Calculated properties

When beryllium- and oxygen-doped cubic rocksalt AlN (8.33% of cation sites and 8.33% of anion sites, respectively) (stress-free, one quasi-random Al44Be4N44O4 cell) is calculated with HSE06 on r2SCAN+rVV10 geometries (remark: not checked against measurements), the VBM position with the wurtzite VBM as zero, anion-aligned is 0.85 eV and the ΔE_c relative to wurtzite (anion-aligned) is 1.45 eV. We ran scalar-relativistic r2SCAN on an isolated pair of neutral Na and Y atoms (lowest electronic state found, classical scattering by the repulsive part of the potential, Y striking Na at rest, by laboratory energy) (remark: not checked against measurements) and found that its nuclear stopping cross-section S_n(E) at E = 487 eV is 551 eV Å², its nuclear stopping cross-section S_n(E) at E = 1460 eV is 906 eV Å², its nuclear stopping cross-section S_n(E) at E = 4867 eV is 1500 eV Å² and its nuclear stopping cross-section S_n(E) at E = 14602 eV is 2040 eV Å². We ran B2GP-PLYP-D3(BJ)//ωB97X-D3(BJ) on the gas-phase dissociative electron attachment e⁻ + Zn(SMe)2 → Zn(SMe) + SMe⁻ (remark: not checked against measurements) and found that its reaction threshold energy from thermochemistry at 0 K is 1.52 eV. When the point defect As_O in α-quartz SiO₂ in P3₂21, trigonal (net spin 1 μB at charge +2 and 0 μB at charge +1, in a metastable form at charge +2) is calculated with DD-r2SCAN (remark: the spin is unsure; a lower electronic state was found; a lower state was found), the charge-state transition level (2+/1+) referenced to the VBM is 2.68 eV and the charge-state transition level (2+/1+) under the CBM is 7.90 eV. When substitutional Zr at the Al site of the Σ5 (210)[001] symmetric tilt grain boundary in CsCl-type NiAl (one solute atom per 0.73 nm²) is calculated with DFT-PBEsol (remark: not checked against measurements), the change in ideal work of separation per segregant atom, Rice-Wang thermodynamic model, segregant at its most favourable site on either fracture surface (negative if embrittling) is 0.38 eV. We ran rev-vdW-DF2 on the ZrSi₂(010) surface in Cmcm, orthorhombic (outer planes as cut: Si/Zr/Si2/Zr at depths of 0.0/0.8/2.9/5.0 Å, axes: 3.7 × 14.8 × 3.7 Å) (remark: not checked against measurements) and found that its surface energy is 1.89 J/m². When the aqueous conversion of [Cu(C3H6NO3)(H2O)4]⁺ (octahedral, doublet, ligand bound by 1 amine N and 1 carboxyl O, protonated at alcohol O) to [Cu(C3H6NO3)(H2O)2]⁺ (square pyramidal, doublet, ligand bound by 1 alcohol OH, 1 amine N and 1 carboxyl O, protonated at coordinated alcohol O) (balanced by liquid water; ligand, in any protonation state: L-serinate) is calculated with PBE0-D3(BJ)/SMD//B3LYP-D4 with no outer waters (remark: not checked against measurements), the change in standard Gibbs free energy at 25 °C is 2.1 kJ/mol. When the reaction Mn* + 2 Cl* + CH4(g) → Mn vacancy + MnCl(CH3)(g) + HCl(g) at a top Mn atom (originally bonded to 5 Cl) on MnCl₂(101̄4) surface (1.58 nm² cell) is calculated with HSE06-D3(BJ)//r2SCAN+rVV10 (remark: r2SCAN+rVV10 missed its lab check on which materials etch), the ΔE_rxn per atom removed (overall reaction) is 5.05 eV. When an In atom (bonded to 6 O at 2.09 to 2.33 Å) in underdense amorphous InGaZnO₄ of density 5.24 g/cm³ (defect-free, quenched sample 5) is calculated with DFT (r2SCAN) (remark: such values missed their lab check, which had only other elements; a learned potential made the glass), the ¹¹⁵In nuclear quadrupole coupling constant (C_Q) is -235 MHz and the electric-field-gradient (EFG) asymmetry η is 0.68. When the formation of the NiO⁺/Br⁻ ion pair in electron collisions with free NiOBr molecules is calculated with r2SCAN-D4//ωB97X-D3(BJ) (remark: not checked against measurements), the reaction threshold energy from thermochemistry at 0 K is 9.17 eV. When the Hᵢ–Hf_Al complex in sapphire (Al₂O₃) (charge -2, C1 symmetry, local vibrational mode: the 3rd highest of 3, a bend or wag of H across its bonds to Al and Hf) is calculated with PBEsol at r2SCAN's lattice, the ω_harm is 1056 1/cm. When P in place of one Rh atom 1.2 Å below the Rh(110) surface (P relaxes off the site) is calculated with r2SCAN+rVV10 on rescaled rev-vdW-DF2 geometries (remark: the same calculation in rev-vdW-DF2 missed its lab check on pure metals), the energy change on replacing one rhodium atom with phosphorus drawn from gaseous PH₃ less 3/2 H₂, the removed atom going to solid rhodium is -1.97 eV and the energy of the impurity at this site relative to the same kind of site 5.2 Å deep (negative means more stable here) is -1.49 eV.